Simulation summary

crystal	system	method	remark	activation energy Ea referenced to the adsorbed state [eV]	energy of the transition state with respect to the separated reactants [eV]
(3 NH₂ + 1 NH₃) per 4 top Al atoms on AlN(0001)	reaction N-H* + Hf(MeCp)2Me(OMe) → N-Hf(MeCp)2Me* + MeOH (with that N pulled off the surface, so that the unit has no bond to the surface; Hf(MeCp)2Me(OMe) = methoxo(methyl)bis(methylcyclopentadienyl)hafnium), 1.00 nm² cell	ωB97M-V//r2SCAN+rVV10	r2SCAN+rVV10 missed its lab check on barriers; a higher saddle may lie on the way; the polar slab has an unscreened field	2.48	1.55